Computed values

| Crystal | Case | Method | Remark | Partial charge of the attacked indium from Bader analysis [e] | Atoms-in-molecules (AIM) net charge of the leaving oxygen [e] | q_Bader(S of the molecule) [e] | Bader charge q(H) of the transferred atom [e] |
|---|---|---|---|---|---|---|---|
| amorphous phase of InGaZnO4 | reaction In-O + H2S → In-SH + H-O of one molecule with one In-O bond, saddle point, typical In–O bond of 2.12 Å (attacked In: 5 O, leaving O: 4 In at 90°, 99°, 117° to the bond) | r2SCAN+rVV10 | a learned potential made the glass; other bonds change too; the attacked bond doesn't fully break | 1.90 | -1.24 | -0.20 | 0.31 |